Simulation summary

Task: estimate the RPBE//r2SCAN+rVV10 result for the reaction O-H* + MoF6 → O-MoF5* + HF on disordered RuO2 layer on Ru(0001), with 3.8 OH per nm² (a model of ruthenium's native oxide) (1.57 nm² cell) (remark: r2SCAN+rVV10 missed its lab check on barriers; a higher saddle may lie on the way; a structure isn't fully relaxed; its electronic state is in doubt; one patch of a glass that a learned potential made; the reference surface relaxed to a lower form).
Answer: energy barrier with respect to the adsorbed state 0.39 eV and apparent activation energy relative to the separated reactants 0.81 eV

Task: estimate the HSE06-D3(BJ)//r2SCAN+rVV10 result for the reaction AcOH → OAc* + H* (by O-H scission, opening one of the surface's Si-O bonds; AcOH = acetic acid) on non-crystalline SiO2 with 4.1 surface OH groups per square nanometer (1.45 nm² cell) (remark: r2SCAN+rVV10 missed its lab check on barriers; a lower path may exist; one patch of a glass that a learned potential made; the slab has a lower form).
Answer: energy barrier with respect to the adsorbed state 1.57 eV and apparent activation energy relative to the separated reactants 0.46 eV

Q: What does HSE06-D3(BJ)//r2SCAN+rVV10 with a CCSD(T) cluster correction give for the reaction SiH3CH3(g) + H* → SiH2CH3* + H2(g) (exchange with a surface group; the two bonds swap partners) at a surface Si atom on H-passivated Si(001)-2×1 (2.36 nm² cell) (remark: not checked against measurements)?
A: The ΔE‡ relative to the adsorbed reactants is 2.78 eV, the energy of the transition state with respect to the infinitely separated reactants is 2.46 eV, the backward activation energy from the adsorbed product complex is 2.72 eV and the overall barrier height including desorption, max(E_j − E_i) over all states i and later states j is 2.78 eV.

Task: estimate the RPBE//r2SCAN+rVV10 result for the reaction Hf(NMe2)4 → Hf(NMe2)3* + NMe2* (dissociative adsorption) on bare Ru(0001) (1.01 nm² cell) (remark: r2SCAN+rVV10 missed its lab check on barriers; crowded by its periodic images).
Answer: activation energy with respect to the adsorbed reactant 0.64 eV, TS energy vs. separated reactants 1.00 eV, backward reaction barrier 0.08 eV and overall activation energy, largest rise from any state to a later one 1.00 eV

Task: estimate the ωB97M-V//r2SCAN+rVV10 result for the reaction O-Hf(NMe2)3* + H2O → O-Hf(NMe2)2(OH)* + HNMe2 (co-reactant's ligand exchange; following O-H* + Hf(NMe2)4 → O-Hf(NMe2)3* + HNMe2; the grafted Hf is bonded to two O of the surface) on monoclinic ZrO2(-111) ALD starting surface with 4.5 bridging hydroxyls (OH) per nm² (1.33 nm² cell) (remark: r2SCAN+rVV10 missed its lab check on barriers; the barrier may be largely the molecule's release from another site).
Answer: activation energy with respect to the adsorbed reactant 1.39 eV, TS energy vs. separated reactants 0.13 eV and backward barrier from the adsorbed products 1.14 eV

Q: What does r2SCAN+rVV10 give for the reaction C3H9OSi* + H* → C3H10OSi at a full inhibitor layer of (dimethylamino)trimethylsilane (bound by SiMe3(NMe2) + H* → SiC3H9* + C2H7N; 2.8 per nm²) on Cu2O(100) with 5.6 bridging OH per 100 Å² (model for the native oxide on copper) (1.43 nm² cell) (remark: this method missed its lab check on layers' densities and losses; a lower path may exist; an unconfirmed saddle)?
A: The activation energy E_a is 1.89 eV.

Q: What does ωB97M-V//r2SCAN+rVV10 give for the reaction NH2* + EtOH → OEt* + NH3 (EtOH = ethanol) on AlN(0001) surface terminated by NH2 on three quarters of the top Al and by NH3 on the remaining quarter (1.00 nm² cell) (remark: r2SCAN+rVV10 missed its lab check on barriers; an unconfirmed saddle; the polar slab has an unscreened field)?
A: The energy barrier with respect to the adsorbed state is 2.82 eV and the apparent activation energy relative to the separated reactants is 2.36 eV.

Task: estimate the rev-vdW-DF2//r2SCAN+rVV10 result for the reaction RuO2(μ-O)2* + H2 → (RuO2(μ-O)2·H2)* (with its H-H bond parted) on amorphous Si3N4 with 4.3 NH2 and 4.3 NH per nm², carrying the product of RuO4 → RuO4* (with new covalent bonds) (1.16 nm² cell) (remark: not checked against measurements; a spin crossing wasn't calculated; its edge-sharing tetrahedra may be unusually reactive; one patch of a glass that a learned potential made; the precursor's own reaction is doubtful; the slab has a lower form).
Answer: energy barrier with respect to the adsorbed state 0.54 eV and apparent activation energy relative to the separated reactants 0.45 eV

Task: estimate the r2SCAN+rVV10 result for the reaction O-H* + HfCpCl3 → O-Hf(C5H5)Cl2* + HCl (HfCpCl3 = trichloro(cyclopentadienyl)hafnium) on amorphous WO3 surface bearing 4.1 OH groups per square nanometer, a model of the native oxide on W metal (1.46 nm² cell) (remark: this method missed its lab check on barriers; a lower path may exist; one patch of a glass that a learned potential made).
Answer: energy barrier with respect to the adsorbed state 0.61 eV and apparent activation energy relative to the separated reactants -0.61 eV

Q: What does HSE06-D3(BJ)//r2SCAN+rVV10 give for the reaction O-H* + O-Hf(NEtMe)3* → (O)2Hf(NEtMe)2* + HNEtMe (later ligand exchange; following O-H* + Hf(NEtMe)4 → O-Hf(NEtMe)3* + HNEtMe; the grafted Hf is bonded to two O and one OH of the surface) on non-crystalline HfO2 with 6.7 surface OH per nm² (1.19 nm² cell) (remark: r2SCAN+rVV10 missed its lab check on barriers; one patch of a glass that a learned potential made)?
A: The activation barrier from the start of the path is 0.28 eV and the backward barrier from the adsorbed products is 0.39 eV.

Q: What does rev-vdW-DF2//r2SCAN+rVV10 give for the reaction SiH2Cl* → SiH* + HCl(g) (elimination from an adsorbed fragment; the group's Cl leaves with one of its own H atoms) at the two atoms of one dimer (Ge-SiH2Cl and Ge-H) on otherwise H-covered Si(001)-2×1 (2.36 nm² cell) (remark: not checked against measurements)?
A: The activation barrier from the start of the path is 2.69 eV, the backward barrier from the adsorbed products is 0.31 eV and the energetic span δE, max(E_j − E_i) with state j after state i, desorption included is 2.69 eV.

Task: estimate the r2SCAN+rVV10 result for the reaction OH* + MeSO3H → O3SMe* + H2O (surface group's replacement) on hydroxylated rutile SnO2(110) with 4.7 terminal OH and 4.7 bridging OH per nm² (1.29 nm² cell) (remark: not checked against measurements; sensitive to the slab's thickness).
Answer: activation energy from an intermediate 0.62 eV, TS energy vs. separated reactants -0.36 eV, backward barrier from the adsorbed products 0.90 eV and energetic span δE, max(E_j − E_i) with state j after state i, desorption included 0.66 eV

Q: What does rev-vdW-DF2 on r2SCAN+rVV10 geometries give for the reaction Si-O + H2O → Si-OH + H-O of one molecule with one Si-O bond in a-Zn2SiO4 (at one 1.62 Å bond picked for a low transition state, with the attacked Si bonded to 4 O, and the leaving O to 1 Si and 2 Zn at angles of 95° and 142° to the bond) (remark: barely checked against measurements; a learned potential made the glass; other bonds change too; probably about 0.2 eV too low, to judge by coupled cluster on molecules; the search is unsure in glasses with a metal; includes the molecule's move from another atom, where it may react more easily; the attacked bond doesn't fully break)?
A: The E_a (from the molecule's lowest state next to the bond) is 0.57 eV.

Task: estimate the RPBE//r2SCAN+rVV10 result for the reaction CHO2* → CHO* + O* at a full inhibitor layer of HCOOH (bound by HCOOH → CHO2* + ½ H2; 5.6 per nm²) on TiN (100), bare (1.78 nm² cell) (remark: r2SCAN+rVV10 missed its lab check on layers' densities and losses).
Answer: activation energy E_a 2.44 eV

Q: What does ωB97M-V//r2SCAN+rVV10 give for the reaction C6H11O* + H2O → C6H12O + OH* at a full inhibitor layer of 3-hexyne (bound by hexyne + H* → C6H11*; 2.7 per nm²) on non-crystalline TiO2 with 4.1 surface OH groups per square nanometer (1.46 nm² cell) (remark: r2SCAN+rVV10 missed its lab check on layers' densities and losses; one patch of a glass that a learned potential made)?
A: The energy barrier with respect to the adsorbed state is 0.98 eV, the apparent activation energy relative to the separated reactants is 0.14 eV, the reaction energy before product desorption, relative to the separated reactants is -0.22 eV, the ΔE_rxn (separated reactants → separated products) is 0.49 eV and the byproduct desorption energy, E_des is 0.71 eV.

Task: estimate the rev-vdW-DF2//r2SCAN+rVV10 result for the reaction SiCl2(g) + H* → SiHCl2* (insertion in a surface bond) at a surface Si atom at a step's edge on H-passivated 4H-SiC(000-1) surface with bilayer steps (2.62 nm² cell) (remark: not checked against measurements).
Answer: activation energy with respect to the adsorbed reactant 1.01 eV, TS energy vs. separated reactants 0.31 eV and backward reaction barrier 1.74 eV